First-principles data

MACE-MPA-0 (machine-learned potential) run on Sc3Se2S (Immm) finished: bulk elastic modulus = 77 GPa
rVV10+SOC run on MgNbCo2 (Fm-3m), (110) surface plane, film 4.2 angstroms in thickness finished: work function Φ = 4.3 eV